First-principles data

monoclinic ordered NbReS3.5Te0.5 (Pm, no. 6)
functional: HSE06+D3(BJ)
theoretical bandgap energy: 1.04 eV